DFT results

formula	method	remark	result
HI* + O* -> OH* + I* step on the Mo(110) slab	harmonic transition-state theory on optB88-vdW//rev-vdW-DF2	the same calculation in rev-vdW-DF2 missed its lab check on barriers	base-10 logarithm of the per-site forward rate constant in s⁻¹ at 200 °C and unit coverages 11.6; base-10 logarithm of the per-site forward rate constant in s⁻¹ at 300 °C and unit coverages 11.8; base-10 logarithm of the per-site forward rate constant in s⁻¹ at 400 °C and unit coverages 11.9; log10(k<sub>rev</sub>/s⁻¹) at 300 °C, per site at unit coverages 1.6
CFO* → CO* + F* on Ru(0001)	harmonic transition-state theory on RPBE//rev-vdW-DF2	-	log10 of the forward rate coefficient in s⁻¹ at 200 °C 8.8; log10 of the forward rate coefficient in s⁻¹ at 300 °C 9.5; log10 of the forward rate coefficient in s⁻¹ at 400 °C 10.0; log10(k<sub>rev</sub>/s⁻¹) at 300 °C, per site at unit coverages -1.5